Pt4CuAl3 (space group Fmmm), (100) surface, 7.9 Å film by r2SCAN (remark: doubtful) -> electron work function 4.8 eV
cubic Ba2FeWO6 (space group Fm-3m), Ni substituting for Fe, sublattice concentration 1/4 by PBEsol -> density of states within about 0.4 eV of the Fermi energy 0.272 states/eV per atom, DOS spin polarization near E_F -99.75 %, total magnetic moment per cell 14 μ_B, maximum spin magnetic moment on a single atom 3.668 μ_B
Li2RuSnO6 (space group Pnn2) by HSE06 (remark: doubtful: it includes the strain energy of another functional's geometry) -> E_f -1.4 eV atom⁻¹
Mn3CrGa2 (space group Amm2) by PBEsol -> E_f -0.1 eV atom⁻¹
orthorhombic ordered MoSi1.5Ge0.5 (space group Amm2), (010)-oriented surface, 6.8-Å-thick slab by r2SCAN -> average nearest-neighbor distance ⟨d_NN⟩ 2.555 Å, film thickness t from the outermost nuclear positions 4.885 Å, closest atom–atom distance 2.491 Å
tetragonal MgLaY (space group I4mm) by r2SCAN -> density of states within about 0.2 eV of the Fermi energy 1.225 states/eV per atom, average band velocity magnitude at E_F 2.178 10⁵ m/s
monoclinic Pb3Sn3SeTe5 (space group P2/m) by MS2 (remark: doubtful: it includes the strain energy of another functional's geometry) -> E_f -0.3 eV atom⁻¹
tetragonal ZrRh5In4 (space group P4/mmm), (110)-oriented surface, 9.2-Å-thick slab by HSE06 (remark: doubtful: it includes the strain energy of another functional's geometry) -> specific surface energy 1.3 J/m^2
trigonal Ga3Al2BAs6 (space group P3m1), neutral As vacancy defect (site 2 of 6), supercell size: 48 atoms, reference: pure elements by LDA (remark: doubtful: it includes the strain energy of another functional's geometry) -> energy of formation 3.7 eV
trigonal MnPdP (space group P31m), neutral P vacancy defect (3-fold site), supercell size: 27 atoms by r2SCAN -> density of states within about 0.4 eV of the Fermi energy 0.555 states/eV per atom, DOS spin polarization near E_F -21.35 %, total magnetic moment per cell 28.7 μ_B, maximum spin magnetic moment on a single atom 3.689 μ_B
monoclinic Ba2SrIrO6 (space group C2/m) by MS0 -> magnetic moment per atom 0.3 μ_B/atom
Sn2Ge5 (space group P1), neutral Sn vacancy (site 2 of 4), 28-atom cell by r2SCAN+SOC -> density of states within about 0.4 eV of the Fermi energy 0.245 states/eV per atom
Zr3Ag5 (space group P4/mmm), (110) surface, 7.1 Å film by HSE06 (remark: doubtful: it includes the strain energy of another functional's geometry) -> specific surface energy 1.3 J/m^2
tetragonal MnFeS2 (space group P-4m2) by HSE06+D3(BJ) -> density of states within about 0.2 eV of the Fermi energy 0.332 states/eV per atom, DOS spin polarization near E_F 97.72 %, maximum spin magnetic moment on a single atom 3.926 μ_B
tetragonal Pd8Zn2P (space group P4/mmm), neutral P vacancy defect, supercell size: 44 atoms, reference: pure elements by r2SCAN -> energy of formation 3.5 eV
Co6Pd3PtNi6 (space group Fmm2) by PET-OMat-S (machine-learned potential) -> atomic volume 12 Å^3/atom
US2O9 (space group P-1) by MACE-MPA-0 (machine-learned potential) -> E_f -2.0 eV atom⁻¹
hexagonal Rh6In3B2Sn2 (space group P-62m), neutral In vacancy defect, supercell size: 26 atoms by r2SCAN -> mean outward displacement of first-shell atoms from the defect site -0.039 Å, maximum host-atom displacement 0.151 Å
Mn4VFeGe2N2 (space group I422) by LAK -> computed bandgap energy 0.0 eV
tetragonal Ti2FePt (space group P4/mmm), Ta substituting for Ti, sublattice concentration 1/16 by HSE06 -> density of states within about 0.4 eV of the Fermi energy 0.507 states/eV per atom
sanmartinite (ZnWO4), Ru substituting for W, sublattice concentration 1/4 by r2SCAN+rVV10 -> computed maximum bandgap in the neighbourhood of the Fermi energy 1.230 eV, computed energy gap between occupied and unoccupied states 0.392 eV
tetragonal YFePdSi2 (space group I-4m2), neutral Pd vacancy defect, supercell size: 25 atoms, reference: pure elements by HSE06 (remark: doubtful: it includes the strain energy of another functional's geometry) -> energy of formation 2.6 eV
orthorhombic Ag12Sn3Sb (space group Fmm2) by PBEsol -> E_f 0.0 eV atom⁻¹
monoclinic BeZnTe2 (space group Cm), neutral Te vacancy defect (site 3 of 4), supercell size: 32 atoms, reference: pure elements by PBEsol -> energy of formation 3.2 eV
monoclinic ordered WS1.5Se0.5 (space group Pc), neutral W self-interstitial, supercell size: 48 atoms by r2SCAN+D3(BJ) -> maximum host-atom displacement 0.187 Å
tetragonal Ca3AgIn2 (space group P4/mmm) by PBEsol -> wavenumber of the lowest-lying optical phonon at the Brillouin zone centre (negative if imaginary) 60.19 cm-1
orthorhombic Zr2TiGeO8 (space group C222), neutral Zr vacancy defect, supercell size: 48 atoms by LDA -> computed maximum bandgap in the neighbourhood of the Fermi energy 2.201 eV, computed energy gap between occupied and unoccupied states 0.016 eV
cubic Ta6AlGe (space group Pm-3), Pb substituting for Al, sublattice concentration 1/4 by r2SCAN -> cell length a 5.187 Å, average distance from the impurity site to the 12 nearest atoms 2.995 Å, atomic volume change ΔΩ/Ω_0 1.441 %
Ti5Ge (space group Cmmm), (010) surface, 19.1 Å film by WC (remark: doubtful: it includes the strain energy of another functional's geometry) -> specific surface energy 2.1 J/m^2
tetragonal VNi (space group P4/nmm), Co substituting for Ni, sublattice concentration 1/16 by r2SCAN+rVV10 -> substitution energy E_sub 0.3 eV
Ca2Pd3, (110)-oriented film, approximately 9 Å thick, with Ba on the outermost Ca sites by optPBE-vdW -> electron work function 2.9 eV
AuSb2S2 (space group P21/m), sheet, 1 layer by MS-B86bl (remark: doubtful: the k-mesh, or the interpolation on it, may be too coarse) -> density of states within about 0.2 eV of the Fermi energy 0.208 states/eV per atom